[r2SCAN] YSc4InN6 (space group Cm), +2% biaxial strain in the (100) plane: mean in-plane stress, positive in tension = 6.679 GPa
[PBEsol] Cd8Se5Te3 (space group P3m1), -3% equibiaxial strain in (0001), other strain components zero: mean in-plane stress, positive in tension = -3.636 GPa
[PBEsol] Li2O6SbTa (space group R3), +2.4% equibiaxial strain in (11-20), other strain components zero: mean in-plane stress, positive in tension = 8.112 GPa
[LDA] AgCu3O2 (space group Cmce), +2% equibiaxial strain in (001), other strain components zero (remark: doubtful): mean in-plane stress, positive in tension = 4.457 GPa
[PBEsol] CaCu5-type Cu5Sr, -2% (0001) biaxial strain: mean in-plane stress, positive in tension = -2.306 GPa
[PBE] InN5Sc4 (space group R-3m), -3% equibiaxial strain in (0001), other strain components zero: mean in-plane stress, positive in tension = -16.87 GPa
[LDA] GeSi9 (space group R3m), +3% (0001) biaxial strain: mean in-plane stress, positive in tension = 5.899 GPa
[rev-vdW-DF2] Ga2Ge2Te5 (space group P-3m1), -0.8% (0001) biaxial strain: mean in-plane stress, positive in tension = -0.656 GPa